First-principles data

Pbca HfO2(010) on I41/a AgTcO4(001) was studied in r2SCAN+rVV10, where its work of separation equals 1.76 J/m², its shortest distance across equals 2.15 Å and its interface dipole equals 0.54 eV.
Within DFT-r2SCAN, InAs(110) with a Pd overlayer is found to have an interface energy of -1.30 J/m².
HgIn(11-20) [R-3m]/CaI2(0001) [P-3m1] was studied in r2SCAN+rVV10, where its shortest distance across equals 3.48 Å and its interface dipole equals 0.38 eV.
Within r2SCAN+rVV10 with HSE06 band edges, Sc2S3(001) [Fddd] on top of InAs(110) [F-43m] is found to have a valence offset (film less substrate) of -1.16 eV and a conduction offset (film less substrate) of 0.48 eV.
Lu2O3(110) [Ia-3]/NiSi2(110) [Fm-3m] was studied in r2SCAN+rVV10 (remark: carriers leaked into the film; this method missed its lab check), where its electronic permittivity of the film along the normal equals 3.93.
Within DFT-r2SCAN, S-doped NiGe(101)/Ge(111) interface (S on Ge site) (0.9×10¹⁴ per cm²) (remark: an idealized interface; this method failed its lab check) is found to have a segregation energy (from the interior of Ge) of -3.02 eV, a segregation energy (from the interior of NiGe) of -1.53 eV and a shift of the electron barrier (doped less clean) of -0.05 eV.
Within r2SCAN+rVV10, Nb(110) [Im-3m]/CdS(110) [F-43m] is found to have a shortest distance across of 2.52 Å and an interface dipole of 0.18 eV.
Ag(001) bonded to B-type pentoxide-type Ta2O5(110) was studied in r2SCAN+rVV10, where its spacing equals 2.17 Å.
Within r2SCAN+rVV10, NbRu(101) [P4/mmm]/RbLaSe2(10-14) [R-3m] (remark: this method failed a lab check: work of separation) is found to have a work of separation of 1.52 J/m².
Cd2SeTe(110) with a Cr overlayer was studied in r2SCAN with HSE06 band edges (remark: this method failed a lab check: a barrier's change between two contacts on one III–V crystal; this method failed a lab check: a barrier's change between two nitrides or other such compounds on Si or Ge), where its electron barrier equals -0.40 eV and its hole barrier equals 1.50 eV.
Within r2SCAN+rVV10, Te2SO7(010) [Pmn2_1]/GeO2(100) [P4_2/mnm] is found to have a work of separation of 0.25 J/m², a shortest distance across of 2.20 Å and an interface dipole of -1.30 eV.
AlGaAs2(001) with a ZrPd3 overlayer was studied in r2SCAN with HSE06 band edges (remark: this method failed its lab check), where its electron barrier equals 1.00 eV and its hole barrier equals 0.74 eV.
Within r2SCAN with hybrid band edges, after melting in r2SCAN, the Si–amorphous ZrxSi1−xO2 (x = 0.7) interface (remark: this method failed its lab check) is found to have an electron barrier of 1.53 eV and a hole barrier of 3.577 eV.
Within r2SCAN+rVV10 with HSE06 band edges, AlInP2(112) [P-4m2] [zincblende (110)] on top of MoS2(0001) [P6_3/mmc] is found to have a valence offset (film less substrate) of -0.07 eV and a conduction offset (film less substrate) of 0.68 eV.
Within r2SCAN+rVV10 with HSE06 band edges, F-43m CuI(110) on I-42d SiO2(110) is found to have a valence offset (film less substrate) of 4.27 eV and a conduction offset (film less substrate) of -1.00 eV.
Ag(111) bonded to zabuyelite-type Li2CO3(001) was studied in r2SCAN+rVV10 with HSE06 band edges, where its electron barrier equals 3.81 eV.
Within DFT-HSE06, H as an interstitial at the interface of C49-TiSi2(010) on Si(001) (1.69×10¹⁴ per cm²) (remark: another sort of site lies lower; the contact is strongly strained; an idealized interface; the same calculation in r2SCAN failed its lab check) is found to have a segregation energy (from the interior of Si) of -1.64 eV, a segregation energy (from the interior of C49-TiSi2) of -0.94 eV and a partition energy (inside C49-TiSi2 less inside Si) of -0.71 eV.
CuBr(110) [F-43m]/ZnSiAs2(110) [I-42d] was studied in r2SCAN+rVV10, where its work of separation equals 0.88 J/m², its shortest distance across equals 2.28 Å and its interface dipole equals 0.00 eV.
Cmcm BaPdS2(110) on P63mc BeO(10-10) was studied in r2SCAN+rVV10 with HSE06 band edges, where its valence offset (film less substrate) equals 4.11 eV and its conduction offset (film less substrate) equals -4.28 eV.
Within r2SCAN+rVV10, HfSiO4(100) [I4_1/amd]/Ca2GeO4(101) [Pnma] is found to have a work of separation of 1.77 J/m², a shortest distance across of 2.01 Å and an interface dipole of 3.14 eV.
Within DFT-HSE06, Sn-doped TiSi(001)/Si(111) interface (Sn on Si site) (1.95×10¹⁴ per cm²) (remark: an idealized interface; the same calculation in r2SCAN failed its lab check) is found to have an electron barrier of 0.30 eV and a hole barrier of 0.85 eV.
Pm-3m NbIr3(100) on R-3m HgIn(01-12) was studied in r2SCAN+rVV10, where its work of separation equals 3.30 J/m², its shortest distance across equals 2.70 Å and its contact potential equals 0.97 eV.
a Ti(11-20) contact to MoSSe monolayer (Se side down) was studied in r2SCAN+rVV10 (remark: the sheet didn't stay whole), where its unrelaxed work of separation equals 3.778 J/m², its spacing equals 2.062 Å, its work function of the contact equals 3.327 eV and its change of vacuum level on adding the sheet equals 2.010 eV.
largely disordered Re3Ca on amorphous Al2O3 with 4.5 O/nm² between them was studied in DFT-r2SCAN (remark: a learned potential made the glass), where its work function of the parted electrode equals 2.769 eV.